Calculated properties

| Crystal | Symmetry | System | Functional | Estimated energy of the first 4f–5d absorption band of Eu²⁺ [eV] |
|---|---|---|---|---|
| NaBa₄B₃N₆ | Im3̄m | - | r²SCAN+U ΔSCF, scaled to measurement | 2.34 |
| KLiSi2O5 | P21 | - | r²SCAN+U ΔSCF, scaled to measurement | 3.20 |
| SrSiF₆ (strontium hexafluorosilicate) | R3̄m | - | r²SCAN+U ΔSCF, scaled to measurement | 4.04 |
| KCa(N₃)₃ | R3̄m | - | r²SCAN+U ΔSCF, scaled to measurement | 2.54 |
| K8OBr6 | Fm-3m | site: K1 | r²SCAN+U ΔSCF estimate, scaled to measurement | 2.53 |
| KBF₄ (potassium fluoroborate) | I4₁/a | - | r²SCAN+U ΔSCF, scaled to measurement | 3.66 |
| alpha-strontium bromide | - | - | r²SCAN+U ΔSCF, scaled to measurement | 3.04 |
| KBa₄B₃N₆ | R3̄m | site: Ba2 | r²SCAN+U ΔSCF estimate, scaled to measurement | 2.35 |